Calculated properties

AgHg2GaSe2S2 (Fmm2, No. 42) / PBE0-1/3 (remark: doubtful: it includes the strain energy of another functional's geometry) / formation energy referenced to the I-42m phases of AgHg2GaSe4 and AgHg2GaS4: 6.056 meV atom⁻¹
AgHg2GaSeS3 (Cm, No. 8) / PBE0-1/3 (remark: doubtful: it includes the strain energy of another functional's geometry) / formation energy referenced to the I-42m phases of AgHg2GaSe4 and AgHg2GaS4: 3.407 meV atom⁻¹